Simulation summary

crystal, symmetry, case, method, result, experiment
Sc3TaRu4, No. 139, (114) facet, DFT (r2SCAN), work function 4.14 eV, -
Ba2YMn3O7, No. 47, -, DFT (r2SCAN), formation energy -2.69 eV/atom, -
K2Er2B2SeO10, P21/c, -, DFT (r2SCAN), formation energy -2.52 eV/atom, -
Al2Ge2O7, No. 15, -, DFT (PBEsol), calculated band gap 3.53 eV, -
Ti4CN3, No. 166, -, DFT (r2SCAN), "lowest optical vibration at Γ 165 cm⁻¹; highest vibration at Γ, without the longitudinal shift 684 cm⁻¹", -
copper selenophosphate, No. 31, -, Boltzmann equation in r2SCAN, "share of the lattice thermal conductivity that is tunnelling between modes at 300 K by the Boltzmann equation in r2SCAN 4.35 %; ratio of the best direction's lattice thermal conductivity to the worst's at 300 K by the Boltzmann equation in r2SCAN 1.27; lattice thermal conductivity in its worst direction at 300 K by the Boltzmann equation in r2SCAN 2.70 W/(m K); mean width of the phonons, as a share of their frequency, at 300 K by the Boltzmann equation in r2SCAN 3.34 %; mean lattice thermal conductivity in r2SCAN at 300 K 2.99 W/(m K)", -
tetragonal barium tungsten oxide, -, -, r2SCAN0, formation energy -2.83 eV/atom, "formation enthalpy = -1703 kJ/mol, or -2.942 eV/atom (298 K)"
Cs6RbS, No. 15, -, DFT (r2SCAN), shear modulus 1 GPa; Young's modulus 2 GPa, -
La2GeCl2, P-3m1, -, "strained cells' levels (r2SCAN, without spin-orbit coupling)", holes' deformation potential 1.5 eV, -
Ca3Mn2Si3O12, No. 88, -, "harmonic phonons (r2SCAN+U, with PBEsol+U's Born charges)", root-mean-square displacement of O along one axis at 298 K by r2SCAN+U 0.077 Å; mean frequency of O's phonons by r2SCAN+U 485 cm⁻¹, -
Hf2TiO6, Pbcn, -, DFT (r2SCAN), bulk modulus 170 GPa, -
ordered TiGe1.5Si0.5, No. 51, -, DFT (PBEsol), phonon-limited resistivity at 300 K 21.4 μΩ cm, -